Relaxed structures from a DFT study of the gas-phase protolysis WCl4I2 + HI → WCl3I3 + HCl

They can include metastable forms and fragments. Learned potentials proposed many of the starting structures.

A free molecule (4 Cl, 2 I and 1 W atoms, singlet), relaxed in ωB97X-D3(BJ):
7
pbc="F F F"
W 0 0 0
Cl 2.155 -0.374 -0.639
Cl -2.154 0.374 0.64
Cl 0.079 -1.843 1.335
Cl -0.075 1.843 -1.337
I -0.855 -1.479 -1.994
I 0.85 1.48 1.995
